Calculated properties

r2SCAN run on InAl3As3Sb (space group R3m) finished: a-axis lattice constant = 4.179 Å, lattice parameter c = 41.01 Å
r2SCAN run on (100)-oriented orthorhombic SrNiGe₂ surface (space group Cmmm, #65), 10.3 Å thick film finished: calculated bandgap = 0.00 eV
r2SCAN run on (101)-oriented tetragonal Co₅BSi₂ surface (space group I4/mcm, #140), 9.6 Å thick film finished: work function = 4.60 eV
LDA run on PdGeS3 (space group C2/m), Pt substituting for Pd, 16.7% Pt finished: calculated widest DOS gap near the Fermi level E_F = 0.999 eV, calculated occupied-unoccupied gap = 0.999 eV
LDA run on orthorhombic Y₃TaO₇ (space group Cmcm, #63), Hf incorporated on the Ta sublattice (Hf_Ta), site fraction 1/4 (remark: doubtful) finished: total spin magnetic moment of the cell = 0.142 Bohr magnetons, maximum atom-resolved spin moment = 0.052 Bohr magnetons
r2SCAN run on (100)-oriented monoclinic Ca₃Ir₂B surface (space group C2/c, #15), 9.0 Å thick film finished: average nearest-neighbor distance ⟨d_NN⟩ = 2.286 Å, slab thickness between the outermost nuclei = 7.700 Å, minimum interatomic distance = 1.892 Å
PET-MAD-S 1.6 (machine-learned potential) run on (100)-oriented orthorhombic Ti₂ZnAl₃ surface (space group Cmmm, #65), 5.8 Å thick film finished: surface formation energy = 2.00 J/m²
MS-PBEl run on hexagonal Nb₆CN₅ (space group P-6m2, #187) finished: density of electronic states g(E) within roughly 0.4 eV on either side of the Fermi level = 0.293 states/eV per atom
PBEsol run on (001)-oriented orthorhombic PbVO₃Cl surface (space group Pnma, #62), 7.1 Å thick film finished: ionization energy = 7.39 eV
PBEsol run on orthorhombic V₆Co₅Ir (space group Immm, #71) finished: density of electronic states g(E) within roughly 0.4 eV on either side of the Fermi level = 1.217 states/eV per atom, spin polarization around the Fermi energy = 28.22 %, maximum atom-resolved spin moment = 1.334 Bohr magnetons
HSE06 run on (101)-oriented tetragonal CaTaGe surface (space group P4/nmm, #129), 3.6 Å thick film finished: calculated bandgap = 0.00 eV
PBEsol run on Zn2Ge3O8 (space group C2/m) finished: lowest ω_opt(Γ) (< 0 if imaginary) = 126.0 1/cm
HSE06 run on orthorhombic TaIrSi (space group Pnma, #62), Pb incorporated on the Ir sublattice (Pb_Ir), site fraction 1/8 finished: substitution energy = 6.83 eV
SOGGA run on MgPdGa (space group P-62m), (10-10) surface, 14.9 Å film (remark: doubtful: it includes the strain energy of another functional's geometry) finished: surface formation energy = 1.28 J/m²
HSE06 run on (110)-oriented tetragonal CoPtCuAl₅ surface (space group P4mm, #99), 8.0 Å thick film (remark: doubtful: it includes the strain energy of another functional's geometry) finished: surface formation energy = 1.33 J/m²
PBEsol run on triclinic Zn₂Si₃₃C₃₅ (space group P1, #1), intermediate pair configuration (remark: doubtful) finished: total spin magnetic moment of the cell = 0.242 Bohr magnetons, maximum atom-resolved spin moment = 0.031 Bohr magnetons, pair interaction energy (negative = attractive) = -0.173 eV
PBEsol run on Zr3Ti3Ir2 (space group R32) finished: mean atomic volume = 17.2 Å³ per atom
BEEF-vdW run on (11-20)-oriented hexagonal CoO surface (space group P6₃mc, #186), 8.6 Å thick film (remark: not the ground state) finished: net magnetization = 1.01 μ_B/atom
HSE06@PBE run on (100)-oriented theta-Al₂O₃ surface, 11.5 Å thick film finished: calculated minimum direct energy gap = 6.431 eV [expt.: bulk Al2O3 (α, R-3c): band gap 8.7 eV (single crystal)]
HSE06 run on monoclinic LaAlTe₂ (space group Pm, #6) finished: calculated widest DOS gap near the Fermi level E_F = 0.677 eV, calculated occupied-unoccupied gap = 0.677 eV
PET-OMAD-S (machine-learned potential) run on orthorhombic In₂GaTe₂Se (space group Imm2, #44) finished: mean atomic volume = 26.0 Å³ per atom
r2SCAN run on monoclinic SnGe₅Si₅C (space group Cm, #8) finished: volumetric mass density = 4.278 g/cm3, average nearest-neighbor distance ⟨d_NN⟩ = 2.275 Å, a-axis lattice constant = 14.38 Å, cell length b = 3.836 Å, lattice parameter c = 9.295 Å, conventional unit-cell parameter β = 106.2 °
HSE06 run on pyrite-type PdN2 (space group Pa-3), S substituting for N, 1 in 32 (remark: doubtful: it includes the strain energy of another functional's geometry) finished: substitution energy = -0.46 eV
HISS run on hexagonal RbMnBr₃ (space group P6₃/mmc, #194) (remark: not the ground state) finished: net magnetization = 1.00 μ_B/atom